Simulation summary

* *N2O → *N2 + *O on Ir(111) predosed with oxygen to 9.7 atoms nm⁻², slab area 1.03 × 10⁻¹⁴ cm² per cell: optB88-vdW//rev-vdW-DF2 (remark: not checked against measurements; the search may have missed a lower arrangement of the layer) surface reaction energy ΔE, each adsorbate in its own cell -1.04 eV
* HCOOH* dissociation to COOH* and H* on Ru(0001) with 1.9 preadsorbed methylcyclopentadienyl groups per nm², slab area 1.59 × 10⁻¹⁴ cm² per cell: rev-vdW-DF2 (remark: not checked against measurements) surface reaction energy ΔE, each adsorbate in its own cell -0.98 eV